{"compound": "ZnInGaSeS3", "space_group": "P1", "method": "HSE06 hybrid DFT", "calculated least direct gap [eV]": 2.75, "calculated band gap with spin-orbit coupling [eV]": 2.71}
{"compound": "Ag2ScTi2S6", "space_group": "P-31m", "method": "HSE06 hybrid DFT", "calculated least direct gap [eV]": 0.50}
{"compound": "AcZnGeH", "space_group": "P3m1", "method": "HSE06 hybrid DFT", "calculated least direct gap [eV]": 1.64, "calculated band gap with spin-orbit coupling [eV]": 0.66, "calculated least direct gap with spin-orbit coupling [eV]": 1.58}
{"compound": "Ag2InGaS4", "space_group": "I-4", "method": "HSE06 hybrid DFT", "calculated least direct gap [eV]": 1.83, "calculated band gap with spin-orbit coupling [eV]": 1.82}
{"compound": "Cs3MnO3", "space_group": "P-1", "method": "HSE06 hybrid DFT", "calculated least direct gap [eV]": 3.21}
{"compound": "P4O7", "space_group": "P21/c", "method": "HSE06 hybrid DFT", "calculated least direct gap [eV]": 5.28, "calculated band gap with spin-orbit coupling [eV]": 5.15}
{"compound": "Cs2HfTe3", "space_group": "Cmcm", "method": "HSE06 hybrid DFT", "calculated least direct gap [eV]": 1.59, "calculated band gap with spin-orbit coupling [eV]": 1.51, "calculated least direct gap with spin-orbit coupling [eV]": 1.51}
{"compound": "CdO", "space_group": "I4/m", "observed": "CdO (Fm-3m): optical gap 2.29 eV (polycrystal, direct, Burstein-shifted, electron concentration 0.9 to 1.6e20 cm-3, photocurrent quantum yield spectra); CdO (cubic, Fm-3m): smallest direct gap 2.27 eV", "method": "HSE06 hybrid DFT", "calculated least direct gap [eV]": 1.61, "calculated band gap with spin-orbit coupling [eV]": 1.58}